First-principles data

Compound & System & Method & Remark & Result \\
\hline
amorphous InGaO_x (In/Ga = 1/5) & Ga atom (neighbours O at 1.85, 1.86, 1.89, 1.91 and 2.05 Å; nearest metal Ga at 2.79 Å; 2.59 Å from the defect) at interstitial H (charge +1; as a hydroxyl; nearest metals Ga at 2.3 Å, Ga at 2.6 Å, Ga at 2.8 Å, Ga at 2.8 Å and Ga at 2.8 Å) & r2SCAN & such values missed their lab check; a learned potential made the glass & NQCC C_Q for Ga-71 -5.1 MHz; η (EFG) 0.44 \\
amorphous InGaO_x (In/Ga = 1/2) & Ga atom (bonded to 4 O; 3.52 Å from the defect) at an O vacancy holding two H (charge +2; as one H on metal and a hydroxyl; the missing O was bonded to 2 Ga; nearest metals Ga at 1.8 Å, Ga at 2.0 Å, Ga at 2.7 Å, In at 3.3 Å and In at 3.5 Å) & LAK on r2SCAN geometries & such values missed their lab check; a learned potential made the glass & NQCC C_Q for Ga-71 19.1 MHz \\
amorphous In-Ga-Zn-O (In:Ga:Zn = 1:3:2) & Ga atom (bonded to 4 O; 3.55 Å from the defect) at an O vacancy (charge +2; the missing O was bonded to 3 Ga; nearest metals Ga at 1.9 Å, Ga at 2.1 Å, Ga at 2.4 Å, Ga at 3.3 Å and Ga at 3.3 Å) & r2SCAN & such values missed their lab check; a learned potential made the glass; includes a lasting rearrangement of the glass & NQCC C_Q for Ga-71 20.6 MHz; η (EFG) 0.64 \\
Ga$_2$O$_3$ (amorphous) & Ga atom (bonded to 4 O; to 5 O without the defect; 2.14 Å from the defect) at an O vacancy (charge +2; the missing O was bonded to 3 Ga; nearest metals Ga at 2.1 Å, Ga at 2.1 Å, Ga at 2.2 Å, Ga at 3.1 Å and Ga at 3.1 Å) & LAK on r2SCAN geometries & such values missed their lab check; a learned potential made the glass & NQCC C_Q for Ga-71 18.1 MHz \\
amorphous Ga-Zn oxide (Ga:Zn = 2:1) & Ga atom (bonded to 4 O; 3.13 Å from the defect) at interstitial H (charge +1; as a hydroxyl; nearest metals Zn at 2.3 Å, Ga at 2.4 Å, Ga at 2.9 Å, Zn at 3.0 Å and Ga at 3.1 Å) & r2SCAN & such values missed their lab check; a learned potential made the glass; includes a lasting rearrangement of the glass & NQCC C_Q for Ga-71 21.3 MHz; η (EFG) 0.36 \\
amorphous GaZnO_x (Ga/Zn = 1/1) & Ga atom (bonded to 4 O at 1.79 to 1.93 Å), quenched sample no. 3, free of defects & r2SCAN with semicore states & such values missed their lab check; a learned potential made the glass & NQCC C_Q for Ga-71 27.2 MHz \\
amorphous InGaO_x (In/Ga = 1/1) & Ga atom (with a share of the trapped electrons; neighbours O at 1.89, 1.93 and 1.96 Å; nearest metal In at 2.77 Å; 1.69 Å from the defect) at an O vacancy with one H 3.2 Å away (charge -1; as H on metal; the missing O was bonded to 3 In and 1 Ga; the metals nearest to the vacant site are Ga at 1.7 Å, In at 1.8 Å, In at 2.5 Å, Ga at 3.6 Å and Ga at 3.7 Å) & r2SCAN & such values missed their lab check; a learned potential made the glass; metals trap two of the electrons, and in HSE06 such forms are almost never as stable as charge +1 & NQCC C_Q for Ga-71 -26.5 MHz; η (EFG) 0.12 \\
amorphous In-Ga-Zn-O (In:Ga:Zn = 2:3:1) & Ga atom (bonded to 4 O; 3.69 Å from the defect) at interstitial H (charge -1; as a hydroxyl; nearest metals Ga at 2.3 Å, In at 2.7 Å, In at 2.8 Å, In at 3.1 Å and Ga at 3.2 Å) & HSE06 on r2SCAN geometries & such values missed their lab check; a learned potential made the glass; it may ionize in a larger cell; metals trap two of the electrons, and in HSE06 such forms are almost never as stable as charge +1 & NQCC C_Q for Ga-71 16.4 MHz \\
amorphous In-Ga oxide (In:Ga = 2:1) & Ga atom (bonded to 5 O at 1.91 to 2.01 Å), defect-free, quenched sample 7 & LAK on r2SCAN geometries & such values missed their lab check; a learned potential made the glass & NQCC C_Q for Ga-71 24.3 MHz \\
InGaZnO$_4$ (amorphous) & Ga atom (bonded to 4 O; 3.54 Å from the defect) at interstitial H (charge +1; as a hydroxyl; nearest metals Ga at 2.6 Å, In at 2.7 Å, In at 2.7 Å, Ga at 3.0 Å and Zn at 3.4 Å) & r2SCAN & such values missed their lab check; a learned potential made the glass; includes a lasting rearrangement of the glass & NQCC C_Q for Ga-71 -9.0 MHz; η (EFG) 0.81 \\
amorphous In-Ga-Zn-O (In:Ga:Zn = 1:4:1) & Ga atom (bonded to 4 O; to 5 O without the defect; 2.41 Å from the defect) at an O vacancy (charge 0; the missing O was bonded to 1 In and 3 Ga; nearest metals Ga at 1.5 Å, Ga at 2.0 Å, Ga at 2.4 Å, In at 2.5 Å and Ga at 3.2 Å) & r2SCAN & such values missed their lab check; a learned potential made the glass & NQCC C_Q for Ga-71 18.4 MHz; η (EFG) 0.67 \\
amorphous In-Ga-Zn oxide (In:Ga:Zn = 3:2:1) & Ga atom (bonded to 4 O; 3.72 Å from the defect) at interstitial H (charge +1; as a hydroxyl; nearest metals In at 2.3 Å, In at 2.5 Å, In at 2.6 Å, Zn at 2.7 Å and In at 2.8 Å) & r2SCAN & such values missed their lab check; a learned potential made the glass & NQCC C_Q for Ga-71 15.5 MHz; η (EFG) 0.57 \\
amorphous GaZnO_x (Ga/Zn = 1/2) & Ga atom (bonded to 5 O at 1.85 to 2.06 Å), quenched sample no. 5, free of defects & r2SCAN with semicore states & such values missed their lab check; a learned potential made the glass & NQCC C_Q for Ga-71 13.1 MHz \\
amorphous GaZnO_x (Ga/Zn = 5/1) & Ga atom (bonded to 4 O; to 5 O without the defect; 2.19 Å from the defect) at an O vacancy (charge +2; the missing O was bonded to 3 Ga; nearest metals Ga at 2.0 Å, Ga at 2.2 Å, Ga at 2.2 Å, Ga at 3.1 Å and Ga at 3.6 Å) & LAK on r2SCAN geometries & such values missed their lab check; a learned potential made the glass & NQCC C_Q for Ga-71 22.1 MHz \\
amorphous In-Ga-Zn oxide (In:Ga:Zn = 2:1:1) & Ga atom (bonded to 5 O; 2.43 Å from the defect) at interstitial H (charge -1; as a hydroxyl; nearest metals Ga at 2.4 Å, In at 2.5 Å, Ga at 2.7 Å, Zn at 2.7 Å and In at 2.7 Å) & LAK on r2SCAN geometries & such values missed their lab check; a learned potential made the glass; metals trap two of the electrons, and in HSE06 such forms are almost never as stable as charge +1; includes a lasting rearrangement of the glass & NQCC C_Q for Ga-71 -15.8 MHz \\
amorphous In-Ga-Zn-O (In:Ga:Zn = 1:3:6) & Ga atom (bonded to 4 O; 2.90 Å from the defect) at an O vacancy holding one H (charge -1; as H on metal; the missing O was bonded to 1 In, 1 Ga and 2 Zn; nearest metals Zn at 1.9 Å, Zn at 2.0 Å, Ga at 2.0 Å, In at 2.2 Å and Zn at 2.8 Å) & LAK on r2SCAN geometries & such values missed their lab check; a learned potential made the glass; it may ionize in a larger cell; metals trap two of the electrons, and in HSE06 such forms are almost never as stable as charge +1 & NQCC C_Q for Ga-71 12.8 MHz \\